{"compound": "wurtzite GaN with Sc on 50% of the cation sites, with the dopants filling adjacent basal planes in turn", "system": "stress-free, Ga24Sc24N48 cell", "method": "PBEsol", "remark": "not checked against measurements", "clamped static relative permittivity perpendicular to the c axis": 12.02, "static dielectric constant parallel to c at constant strain, ε_∥^S": 13.37}
{"compound": "wurtzite GaN with La on 8.33% of the cation sites", "system": "(0001) film at +2% biaxial strain, one quasi-random Ga44La4N48 cell", "method": "LDA", "remark": "not checked against measurements", "clamped static relative permittivity perpendicular to the c axis": 12.03, "static dielectric constant parallel to c at constant strain, ε_∥^S": 13.03}
{"compound": "wurtzite AlN with Zr on 6.25% of the cation sites and compensating vacancies on 2.08% of the cation sites", "system": "(0001) film at +1% biaxial strain, one quasi-random Al44Zr3N48 cell", "method": "PBEsol", "remark": "not checked against measurements", "clamped static relative permittivity perpendicular to the c axis": 9.04, "static dielectric constant parallel to c at constant strain, ε_∥^S": 12.78}
{"compound": "wurtzite-type GaN with yttrium substituted on 8.33% of the cation sites", "system": "stress-free, one quasi-random Ga44Y4N48 cell", "method": "r2SCAN+rVV10", "remark": "not checked against measurements", "clamped static relative permittivity perpendicular to the c axis": 10.12, "static dielectric constant parallel to c at constant strain, ε_∥^S": 11.57}
{"compound": "wurtzite-type Al0.67Sc0.33N with gallium substituted on 16.7% of the cation sites", "system": "(0001) film at +3% biaxial strain, one quasi-random Al24Sc16Ga8N48 cell", "method": "LDA", "remark": "not checked against measurements", "clamped static relative permittivity perpendicular to the c axis": 10.65, "static dielectric constant parallel to c at constant strain, ε_∥^S": 17.74}
{"compound": "wurtzite AlN alloyed with Zn and Ti at 16.7% and 16.7% of the cation sites, respectively", "system": "stress-free, one quasi-random Al32Zn8Ti8N48 cell", "method": "LDA", "clamped static relative permittivity perpendicular to the c axis": 10.34, "static dielectric constant parallel to c at constant strain, ε_∥^S": 12.98}
{"compound": "wurtzite AlN alloyed with Mg and Si at 8.33% and 8.33% of the cation sites, respectively", "system": "(0001) film at -3% biaxial strain, one quasi-random Al40Mg4Si4N48 cell", "method": "r2SCAN", "remark": "not checked against measurements", "clamped static relative permittivity perpendicular to the c axis": 7.52, "static dielectric constant parallel to c at constant strain, ε_∥^S": 8.87}
{"compound": "wurtzite-type GaN with lutetium substituted on 4.17% of the cation sites", "system": "stress-free, one quasi-random Ga46Lu2N48 cell", "method": "r2SCAN", "remark": "not checked against measurements", "clamped static relative permittivity perpendicular to the c axis": 9.76, "static dielectric constant parallel to c at constant strain, ε_∥^S": 10.85}